Simulation summary

r²SCAN+SOC run on ZnCdSb2P2 (P1) finished: formation energy referenced to the C2 phases of CdSbP and ZnSbP = 2.637 meV atom⁻¹